Calculated properties

1. RbLi₂YF₆ in No. 12: r²SCAN magnetization M 0.00 μB per atom
2. Tm2TeS2 in Immm: PBEsol, harmonic lowest Γ-point optical phonon frequency (PBEsol, negative if imaginary) 34 1/cm, PBEsol maximum zone-center phonon frequency without the nonanalytic term 313 1/cm, lowest cell-doubling zone-boundary phonon frequency from PBEsol (imaginary frequencies given as negative) 13 1/cm, PBEsol minimum phonon frequency ω_min (negative if imaginary, otherwise set to 0) 0 1/cm, ω_max (PBEsol phonons) 342 1/cm, ⟨ωph⟩ from PBEsol 155 1/cm
3. TlFeCl₆ in No. 148: r²SCAN+rVV10 calculated minimum direct band gap 1.28 eV
4. Mn₃Co₃Ge₂S in No. 189: GGA-PBE average volume per atom 12.3 Å3/atom
5. NdTeCl in Pnma: GGA-PBE mass per unit volume 6.18 g/cm³, E_compound − E_competing phases 13 meV per atom
6. BaCd(SO₄)₂ in No. 5: HSE average volume per atom 15.3 Å3/atom
7. Na₃Cu₃Mn₂O₁₀ in No. 8: r²SCAN+U ΔHf -1.45 eV/atom
8. NiMnS₂ in No. 156: r²SCAN mass per unit volume 4.62 g/cm³, E_compound − E_competing phases 70 meV per atom, crystal binding energy relative to isolated atoms 4.18 eV/atom
9. Th₂PaO₆ in No. 164: r²SCAN maximum on-site magnetic moment 0.77 μ_B, magnetization 0.09 T
10. WOs₄ in No. 11: r²SCAN mass per unit volume 21.82 g/cm³, crystal binding energy relative to isolated atoms 8.12 eV/atom, density of states at the Fermi level 0.72 per eV per atom
11. KB₂H₇ in No. 18: GGA-PBE ΔHf -0.25 eV/atom
12. Ba3MoB2O9 in Cm: r²SCAN ΔHf -2.85 eV/atom
13. ZrAsS in No. 129: r²SCAN ΔHf -1.28 eV/atom
14. PbAu2(CN)4 in P4/mmm: r²SCAN average volume per atom 17.9 Å3/atom
15. Na2MgMn3Cl11 in Cm: r²SCAN+U (remark: the magnetic order is undecided) maximum on-site magnetic moment 4.37 μ_B, magnetization 0.40 T, FM stabilisation energy against the most favourable competing order 0.0 meV per magnetic atom
16. Sr₂CoN₂ in No. 139: r²SCAN+rVV10 mass per unit volume 4.75 g/cm³, E_compound − E_competing phases -9 meV per atom, crystal binding energy relative to isolated atoms 4.42 eV/atom
17. CrOF in No. 14: r²SCAN+U mass per unit volume 4.57 g/cm³
18. CaV2O5 in C2/c: r²SCAN maximum on-site magnetic moment 1.30 μ_B, magnetization 0.24 T, magnitude of the spin polarization at the Fermi level 100 %, FM stabilisation energy against the most favourable competing order 15 meV per magnetic atom
19. LiFe₂Br₆ in No. 58: r²SCAN+U+rVV10 average volume per atom 24.4 Å3/atom
20. Ra₂AlNbO₆ in No. 225: r²SCAN mass per unit volume 8.36 g/cm³, E_compound − E_competing phases 82 meV per atom, crystal binding energy relative to isolated atoms 6.08 eV/atom
21. ZrNiSb in Pnma: r²SCAN mass per unit volume 8.45 g/cm³, E_compound − E_competing phases 42 meV per atom, crystal binding energy relative to isolated atoms 4.98 eV/atom, density of states at the Fermi level 0.48 per eV per atom
22. LiCaN in No. 62: evGW0 from r²SCAN minimum vertical QP gap in eigenvalue-only self-consistent GW with fixed W (evGW0) 2.73 eV
23. NiV3S6 in P-1: r²SCAN maximum on-site magnetic moment 1.49 μ_B, magnetization 0.21 T, magnitude of the spin polarization at the Fermi level 100 %
24. Ba₅IrGe₂ in No. 69: r²SCAN ΔHf -0.50 eV/atom
25. Cs₃NiO₂(O₂)₂ in No. 2: r²SCAN ΔHf -1.08 eV/atom
26. TlFe₂O₅ in No. 2, element: Fe: r²SCAN range of ⁵⁷Fe Mössbauer isomer shifts across sites 0.59 mm/s, ΔEQ(⁵⁷Fe) 0.96 mm/s
27. antifluorite rubidium(I) oxide: G₀W₀@r²SCAN smallest direct energy gap from single-shot GW with r²SCAN orbitals and eigenvalues 3.77 eV, lowest direct bandgap relative to the fundamental bandgap (one-shot GW from r2SCAN) 0.68 eV
28. Si₂B₁₅O₁₃S₉ in No. 2: r²SCAN+rVV10 calculated band gap Eg 3.25 eV
29. MgFe₄TiO₈ in No. 12: r²SCAN+U mass per unit volume 4.67 g/cm³, E_compound − E_competing phases 16 meV per atom
30. Mg₂Nb₂C in No. 164: r²SCAN ΔHf -0.29 eV/atom
31. RbCa2BrF4 in P4mm: r²SCAN electronic dielectric permittivity εel (r2SCAN meta-GGA) 2.46
32. lead manganese tungstate in No. 148: r²SCAN+U calculated minimum direct band gap 2.33 eV